First-principles data

* sodium mercury fluoride (NaHgF3) (space group R3c, No. 161): r2SCAN+D3(BJ)-ATM me* 0.49 m_0
* magnesium yttrium chromium sulfide (Mg2Y3CrS8) (space group R-3m, No. 166): r²SCAN highest spin magnetic moment among all atomic sites 2.970 μB
* ilmenite LiNbO3, nickel atom occupying a lithium lattice site, substitution level 1/8: optB88-vdW net spin magnetisation per cell 1 μB, highest spin magnetic moment among all atomic sites 1.082 μB
* LaPd2Sn2 (space group C2/m), (100) surface, 8.4 Å film: HSE (remark: doubtful: it includes the strain energy of another functional's geometry) surface formation energy 1.1 J m⁻²
* technetium phosphide (Tc2P3), (100)-oriented slab, around 10 Å in thickness: HSE theoretical bandgap energy 0.0 eV
* Ni-Ag-Cu compound NiAgCu5 (space group R3m, No. 160): EAM (force field) atomic volume 13 Å3/atom
* Ti-V-Mn compound TiV5Mn4 (space group P4/mmm, No. 123), (101) surface, 11.2 Å thin film: HSE theoretical bandgap energy 0.0 eV
* Pd-Pb compound PdPb2, (100)-oriented slab, approximately 14 Å thick, with Sn on the outermost Pb sites: GGA-PBEsol average distance from each atom to its closest neighbor 2.811 Å, distance between the outermost atomic planes 12.28 Å, first-neighbor distance from a substitutional site to the film's host atoms 2.676 Å
* hafnium titanium copper germanide (HfTiCu2Ge4) (space group P4mm, No. 99), zirconium atom occupying a titanium lattice site, substitution level 1/4: r²SCAN lattice parameter a 3.737 Å, cell length c 9.004 Å, avg. dopant–NN distance (12 neighbors) 2.868 Å, ΔV/V (per-atom volumes) 1.386 %
* Ti-Ru-Al compound Ti3Ru4Al (space group I4/mmm, No. 139), (100) surface, 10.7 Å thin film: GGA-PBEsol surface formation energy 2.8 J m⁻²
* Cr-Al compound CrAl (space group Imma, No. 74), (110) surface, 3.7 Å thin film: PBEsol+DMFT largest local d moment surviving at long times in the paramagnet 0.497 μB, highest instantaneous on-site magnetic moment of the d electrons 2.105 μB, mass enhancement m*/m 1.410
* Mn-Pt-Ni compound Mn2PtNi9 (space group Cmmm, No. 65): GGA-PBEsol formation energy from the elements -0.1 eV/atom